Computed values

bare zinc-blende ZnS(110), O atom (bonded to Mo, and to Zn of the surface; one of 2 alike) of intact adsorbed MoO2Cl2, coverage 0.82 per nm² | HSE06 ΔSCF on r2SCAN+rVV10 geometries (remark: its lab check passed, but had no case like this; less sure, as electrons probably drifted into a level that the hole pulls down) | O 1s BE (vs. E_vac of the adsorbate-free surface, one-point calibration to experiment) 536.87 eV
hydroxylated (0001) surface of hexagonal La2O3 with 10.0 OH groups per nm², surface O atom (bonded to 3 La, and to Hf of the adsorbate; 1.0 Å below the adsorbate-free surface's top heavy atom) beside the adsorbed product of the step O-Hf(C5H5)(NMe2)2* + H2O → O-Hf(C5H5)(NMe2)(OH)* + HNMe2 (earlier: HfCp(NMe2)3 binds at O-H and loses NMe2 as HNMe2), coverage 0.83 per nm² | HSE06 ΔSCF on r2SCAN+rVV10 geometries (remark: its lab check passed, but had no case like this; one of several forms of this termination; the surface is metastable, as it has a lower form; the product may have lower forms; a little less sure, as it converged slowly) | O 1s BE (vs. E_vac of the adsorbate-free surface, one-point calibration to experiment) 532.58 eV
fluorinated monoclinic HfO2(-111), with 18.3 F per nm², O atom (bonded to C, and to Hf of the surface) of intact adsorbed CoCp(CO)2, coverage 0.76 per nm² | r2SCAN ΔSCF on r2SCAN+rVV10 geometries (remark: its lab check passed, but had no case like this; the surface is metastable, as it has a lower form; a bond of the surface opens) | O 1s BE (vs. E_vac of the adsorbate-free surface, one-point calibration to experiment) 539.61 eV | O 1s core-level shift with respect to the substrate line 1.78 eV | O 1s initial-state shift vs. the substrate line 1.20 eV | O 1s XPS shift due to final-state effects, measured from the substrate's own peak 0.58 eV
(010)-oriented monoclinic HfO2 between two (001)-oriented TiN electrodes, O atom (bonded to 1 Si at 1.68 Å, 2 Hf at 2.18 to 2.26 Å and 1 Ti at 2.34 Å; bonded to the added Si; 2.3 Å into the monoclinic HfO2(010) from the electrode's outer plane) at Si on Hf's site (3.1 Å into the monoclinic HfO2(010) from the electrode's outer plane) in a stack | LAK ΔSCF on r2SCAN geometries (remark: atoms' shifts narrowly missed their lab check; one small model of the interface; the stack has a lower, rebuilt form; includes a wider rearrangement of the stack; the oxide's binding energies are probably too high) | Fermi-level-referenced O 1s binding energy (calibrated with one measured line) 532.90 eV
OH/H-terminated Si0.5Ge0.5(100) (OH on Si and H on Ge of each dimer, alternating sides along the row), O atom (bonded to Si and Ge of the surface) of reacted RuO4 (split into O2Ru (on Ge and Si), O (on Si) and O (on Ge and Si)), coverage 0.82 per nm² | r2SCAN ΔSCF on r2SCAN+rVV10 geometries (remark: its lab check passed, but had no case like this; one random arrangement of the alloy; other products may be lower) | O 1s BE (vs. E_vac of the adsorbate-free surface, one-point calibration to experiment) 534.94 eV
diamond(111) slab whose top C atoms each bear a single H, O atom (in ClMoO2; bonded to Mo; one of 2 alike) of the adsorbed product of the step C-H* + MoO2Cl2 → C-MoO2Cl* + HCl, coverage 1.14 per nm² | PBEsol ΔSCF on r2SCAN+rVV10 geometries (remark: its lab check passed, but had no case like this; the product may have lower forms; less sure, as electrons probably drifted into a level that the hole pulls down) | O 1s BE (vs. E_vac of the adsorbate-free surface, one-point calibration to experiment) 535.19 eV
amorphous Al2O3 with a surface OH density of 7.2 nm⁻², O atom (bonded to C and Hf; O-C 1.41 Å, O-Hf 1.99 Å; one of 2 alike) of intact adsorbed Hf(OiPr)4, coverage 0.45 per nm² | r2SCAN ΔSCF on r2SCAN+rVV10 geometries (remark: its lab check passed, but had no case like this; one small patch, and a learned potential made the glass; the surface is metastable, as it has a lower form) | O 1s BE (vs. E_vac of the adsorbate-free surface, one-point calibration to experiment) 535.27 eV | O 1s core-level shift with respect to the substrate line -0.76 eV | O 1s initial-state shift vs. the substrate line -0.61 eV | O 1s XPS shift due to final-state effects, measured from the substrate's own peak -0.15 eV
α-cristobalite SiO2(101) with 4.9 single silanols per nm², surface O atom (bonded to Si, and to Si of the adsorbate; 0.3 Å below the adsorbate-free surface's top heavy atom) beside the adsorbed product of the step O-SiMe2Cl* + O3 → O-SiMeCl(OOOMe)* (earlier: SiMe2Cl2 binds at O-H and loses Cl as HCl), coverage 0.61 per nm² | PBEsol ΔSCF on r2SCAN+rVV10 geometries (remark: its lab check passed, but had no case like this; the product may have lower forms) | O 1s BE (vs. E_vac of the adsorbate-free surface, one-point calibration to experiment) 537.95 eV | O 1s core-level shift with respect to the substrate line 0.01 eV
bare SnO2 rutile (110) surface, O atom (in C2H3O2; bonded to C, and to Sn of the surface; one of 2 alike) of reacted acetic acid (split into C2H3O2 (on Sn) and H (on O)), coverage 0.78 per nm² | r2SCAN ΔSCF on r2SCAN+rVV10 geometries (remark: its lab check passed, but had no case like this; other products may be lower) | O 1s BE (vs. E_vac of the adsorbate-free surface, one-point calibration to experiment) 538.60 eV | O 1s core-level shift with respect to the substrate line 1.66 eV | O 1s initial-state shift vs. the substrate line 0.60 eV | O 1s XPS shift due to final-state effects, measured from the substrate's own peak 1.06 eV
a-Si3N4 with 4.3 NH2/nm² and 4.3 NH/nm², O atom (in a molecule with no bond to the surface; bonded to H and C; accepting an H bond from N, donating an H bond to N) of intact adsorbed acetic acid, coverage 0.86 per nm² | PBEsol ΔSCF on r2SCAN+rVV10 geometries (remark: its lab check passed, but had no case like this; one small patch, and a learned potential made the glass; the surface is metastable, as it has a lower form) | O 1s BE (vs. E_vac of the adsorbate-free surface, one-point calibration to experiment) 536.89 eV
monoclinic HfO2(010) between W(110) electrodes with 5.6 more O per nm², O atom (bonded to 1 W at 1.96 Å and 2 Hf at 2.04 to 2.36 Å; 2.4 Å from the defect's centre; 2.2 Å into the monoclinic HfO2(010) from the electrode's outer plane) at interstitial O (1.3 Å outside the electrode's outer plane) in a stack | r2SCAN ΔSCF (remark: atoms' shifts narrowly missed their lab check; one small model of the interface; the oxide's binding energies are probably too high) | Fermi-level-referenced O 1s binding energy (calibrated with one measured line) 530.02 eV
hydroxylated wurtzite ZnO(0001), with 5.6 bridging OH per nm², surface O atom (bonded to H and 2 Zn; donating an H bond to O; 0.2 Å above the adsorbate-free surface's top heavy atom) beside intact adsorbed H2S, coverage 0.92 per nm² | PBEsol ΔSCF on r2SCAN+rVV10 geometries (remark: its lab check passed, but had no case like this; the slab has an unscreened polarization field; the slab's own field lowers the top's lines by roughly 0.2 eV against the substrate's; at best metastable, as a reacted form is lower; a bond of the surface opens) | O 1s BE (vs. E_vac of the adsorbate-free surface, one-point calibration to experiment) 533.55 eV | O 1s core-level shift with respect to the substrate line 0.03 eV
(0001) face of ruthenium with 25% of its hcp hollows filled by oxygen in a 2×2 superstructure, O atom (bonded to S, and to Ru of the surface) of intact adsorbed SOCl2, coverage 0.99 per nm² | RPBE ΔSCF on r2SCAN+rVV10 geometries (remark: at best metastable, as a reacted form is lower) | O 1s BE (vs. EF, one-point calibration to experiment) 531.71 eV
slab of orthorhombic Hf0.5Zr0.5O2 between the (001) faces of two tungsten electrodes, with a further 6.0 O atoms per square nanometre, added O atom (bonded to 2 Zr at 2.04 to 2.06 Å and 1 W at 2.07 Å; 1.9 Å into the orthorhombic Hf0.5Zr0.5O2 from the electrode's outer plane that the polarization points towards) at interstitial O (1.9 Å into the orthorhombic Hf0.5Zr0.5O2 from the electrode's outer plane that the polarization points towards) in a stack | LAK ΔSCF on r2SCAN geometries (remark: atoms' shifts narrowly missed their lab check; one small model of the interface; the stack has a lower, rebuilt form; includes a wider rearrangement of the stack; the oxide's binding energies are probably too high) | Fermi-level-referenced O 1s binding energy (calibrated with one measured line) 530.05 eV
hydroxylated monoclinic ZrO2(-111), with 4.5 bridging OH per nm², surface O atom (bonded to Zr, and to S of the adsorbate; accepting an H bond from Cl; 0.4 Å above the adsorbate-free surface's top heavy atom) beside reacted SOCl2 (split into OS (on O and Zr), HCl (with H from the slab, on Zr) and Cl (on Zr)), coverage 0.75 per nm² | r2SCAN ΔSCF on r2SCAN+rVV10 geometries (remark: its lab check passed, but had no case like this; other products may be lower) | O 1s BE (vs. E_vac of the adsorbate-free surface, one-point calibration to experiment) 536.64 eV | O 1s core-level shift with respect to the substrate line 1.98 eV | O 1s initial-state shift vs. the substrate line 1.36 eV | O 1s XPS shift due to final-state effects, measured from the substrate's own peak 0.62 eV
amorphous InGaZnO4 with 6.9 OH per nm², surface O atom (bonded to Zn and Ga, and to Al of the adsorbate; 1.0 Å below the adsorbate-free surface's top heavy atom) beside the adsorbed product of the step O-H* + O-AlMe(OiPr)* → (O)2Al(OiPr)* + CH4 (earlier: AlMe2(OiPr) monomer binds at O-H and loses Me as CH4), coverage 0.86 per nm² | HSE06 ΔSCF on r2SCAN+rVV10 geometries (remark: its lab check passed, but had no case like this; one small patch, and a learned potential made the glass; the surface is metastable, as it has a lower form; the product may have lower forms) | O 1s BE (vs. E_vac of the adsorbate-free surface, one-point calibration to experiment) 535.30 eV | O 1s core-level shift with respect to the substrate line 0.76 eV